Calculated properties

Formula & Space group & Case & Theory & Volume [Å³ per atom] \\
\hline
Ga3Al5N7As & P3m1 & - & PBEsol & 12 \\
Pb2HfTiO6 & P4/mmm & P4/mmm order with 33% unlike pairs & HSE06 & 13 \\